crystal & case & theory & remark & E_rel (reference stacking: AbbA BaC) [meV per unit cell] & interlayer spacing d (between the facing atomic planes) [angstrom] \\
\hline
a bilayer of PtSSe (S-Pt-Se from the bottom) on GaS in AbbA AcB stacking & sites lettered from the bottom, anions in capitals, strained to a common lattice & optB86b-vdW & not checked against measurements; sensitive to the choice of valence shells & 75.14 & 3.660 \\